DFT results

Compound	Symmetry	Theory	Volume [Å³ per atom]
Cu2GeS2Se	Imm2	PET-OMat-S (machine-learned potential)	19.9
ordered Sn0.25Si0.25Ge0.5	Pmc2_1	PBEsol	24.6
Hf2TiGe2	C2/m	HSE06	18.2
Ir3RuO8	Immm	r2SCAN	10.6
Y3MgZnGa	Cm	HSE06	24.2
MgCd2S2Se	Imm2	HSE06	25.7
Cd5Hg7S10Se2	Pm	r2SCAN	26.4
BeHg2PbS4	P-42m	PBEsol	23.8
Ta4Ti2SnPb	C2	SevenNet-0 (machine-learned potential)	18.9
CoNi5Cu10	Cmmm	PET-OMat-S (machine-learned potential)	11.4
Cd2HgSe2Te	P3m1	r²SCAN+D3(BJ)	30.5
plutonium diantimonide	Cmce	PET-OMat-S (machine-learned potential)	27.4
Rb2NiAs2	Cmcm	PBEsol	28.1
Co2Ge3O8	C2/m	PBEsol	10.3
HfZrVSe6	R3	rev-vdW-DF2	23.2
Hf2NbTe2	I4/mmm	r²SCAN+D3(BJ)	23.8
Cu6In2SnSb	Pmm2	r2SCAN	17.1
IrCoNi2Al4	I4mm	r2SCAN	12.2
Ge6TeSeS4	Cm	PBEsol	21.1
ordered Bi2Te2.25S0.75	Pm	HSE06+D3	33.3
InAu2Sb	Cm	r2SCAN	23.2
Au3Cu3Ga	P6_3/m	r2SCAN	14.7
KMg3CdP3	Pmm2	mBEEF	23.9
MgAlGaS2Se2	P1	HSE06	24.0
CaAgAsO4	I-4	PBEsol	17.6
ordered Zr1.5Ti0.5B	Cm	SevenNet-l3i5 (machine-learned potential)	16.1
ScIn3Ga4O12	C2/m	HSE06	11.4
CsK3Ag4F12	P422	PBEsol	16.3
Ir6Fe3Ni5	Amm2	PBEsol	12.2
Si4CSn2Ge	Cm	LDA	19.9
Mg3ZnW4O16	C2	PET-OMAD-S (machine-learned potential)	11.0
ZrTiB	Cm	r2SCAN	15.1